Simulation summary

According to PBE+D3(BJ), a neutral calcium monovacancy in Sr2CaO3 in #164 (-2.4% biaxial strain in the (0001) plane (cubic {111}), 24-atom supercell, referenced to the pure elements) (remark: doubtful: it includes the strain energy of another functional's geometry) has a formation energy of 8.66 eV.
At the SevenNet-0 (machine-learned potential) level, a neutral Si vacancy in HfTaSi in Pnma (24-atom cell, from the pure elements) shows a formation energy of 3.54 eV.
According to SevenNet-0 (machine-learned potential), a neutral titanium monovacancy (5-fold site) in BaSrTi2O6 in #99 (30-atom cell, μ_i = μ_i(pure element)) has a formation energy of 13.73 eV.
At the DFT-PBEsol level, a neutral iron-on-palladium antisite defect in FePd in #166 (Fe-rich environment, 32 atoms per supercell) shows a formation energy of 0.33 eV.
At the PBE+D3(BJ) level, the neutral molybdenum self-interstitial in TaMo3S6Se2 in #6 (24-atom cell, μ_i = μ_i(pure element)) (remark: doubtful: the cells may differ in a second way, such as a distortion that only some of them made, so their differences needn't come from the stated change) shows a formation energy of 0.39 eV.
At the DFT-r2SCAN level, the neutral fluorine self-interstitial in rutile ZnF2 (Zn-rich environment, 24 atoms per supercell) (remark: doubtful: it includes the strain energy of another functional's geometry) shows a formation energy of 5.02 eV.
According to DFT-PBEsol, a neutral aluminum monovacancy (10-fold site) in Ca2Al3As3 in #99 (32-atom cell, μ_i = μ_i(pure element)) has a formation energy of 0.66 eV.
According to MACE-MPA-0 (machine-learned potential), a neutral iron-on-manganese antisite defect in MnFe2Al in #139 (32-atom cell, μ_i = μ_i(pure element)) has a formation energy of 0.19 eV.
At the DFT-PBE level, a neutral Sn vacancy (next to 2 S and 4 Se) in a sheet of SnSSe (27-atom cell, from the pure elements) (remark: doubtful: it includes the strain energy of another functional's geometry) shows a formation energy of 3.17 eV.
At the PET-MAD-S 1.6+D3(BJ) (machine-learned potential) level, a neutral tellurium-on-sulfur antisite defect (site 5 of 5) in ordered MoTe0.75S1.25 in #1 (24-atom cell, μ_i = μ_i(pure element)) shows a formation energy of 1.16 eV.
According to DFT-PBE, a neutral hydrogen interstitial defect in InGa3Al2N6 in #156 (36-atom cell, μ_i = μ_i(pure element)) has a formation energy of 1.38 eV.
At the DFT-r2SCAN level, a neutral Li vacancy in LiCoAs in P4/nmm (24-atom cell, from the pure elements) shows a formation energy of 1.29 eV.
At the DFT-PBE level, a neutral scandium-on-barium antisite defect in Ba2ScTaO6 in #123 (30-atom cell, μ_i = μ_i(pure element)) (remark: doubtful: it includes the strain energy of another functional's geometry) shows a formation energy of 0.31 eV.
At the DFT-PBEsol level, a neutral O vacancy (2-fold site) in NaH6Al3Se2O14 in R-3m (26-atom cell, from the pure elements) shows a formation energy of 1.15 eV.
According to DFT-r2SCAN, a neutral oxygen monovacancy (site 3 of 3) in ordered Ge0.25Si0.75O2 in #65 (48-atom cell, μ_i = μ_i(pure element)) has a formation energy of 6.80 eV.
At the SevenNet-l3i5 (machine-learned potential) level, a neutral fluorine interstitial defect in cuprite (Cu2O) (O-rich environment, 24 atoms per supercell) shows a formation energy of -1.74 eV.
According to PET-MAD-S 1.6 (machine-learned potential), a neutral silicon-on-cobalt antisite defect in fluorite-type CoSi2 in #225 (Si-rich environment, 24 atoms per supercell) has a formation energy of 1.38 eV.
According to optB88-vdW, a neutral carbon monovacancy in Hf2NbCN2 in #156 (24-atom cell, μ_i = μ_i(pure element)) (remark: doubtful: it includes the strain energy of another functional's geometry) has a formation energy of 1.87 eV.
According to PET-OMat-S (machine-learned potential), a neutral nitrogen monovacancy (site 3 of 8) in ordered Ge1.5Si1.5N4 in #6 (28-atom cell, μ_i = μ_i(pure element)) has a formation energy of 3.11 eV.
At the MACE-MPA-0 (machine-learned potential) level, a neutral antimony-on-gallium antisite defect (next to 3 As and 1 Sb) in CuPt-type GaAs0.5Sb0.5 (28-atom cell, μ_i = μ_i(pure element)) shows a formation energy of 1.10 eV.
According to DFT-PBEsol, a neutral H interstitial in Pt3ZnO6 in Cmmm (30-atom cell, from the pure elements) has a formation energy of 0.36 eV.
According to DFT (LDA), a neutral Pb-on-Hg antisite in PbHgSTe in R3m (32-atom cell, from the pure elements) has a formation energy of 0.12 eV.
According to MACE-MPA-0 (machine-learned potential), a neutral tin monovacancy (site 1 of 2) in ordered Sn0.25Ge0.125Si0.625 in #160 (32-atom cell, μ_i = μ_i(pure element)) has a formation energy of 1.08 eV.
At the MACE-MPA-0 (machine-learned potential) level, a neutral oxygen interstitial defect in PtTe in #166 (Pt-rich environment, 28 atoms per supercell) (remark: doubtful: it includes the strain energy of another functional's geometry) shows a formation energy of -0.16 eV.